DFT results

When A15 Ta3Si (Pm-3n) is calculated with DFT-HSE06, the mean atomic volume is 16.6 Å^3/atom.